Computed values

Q: What does LDA give for HgN2 in C2/m, no. 12?
A: The conduction-band effective mass is 0.18 m_0.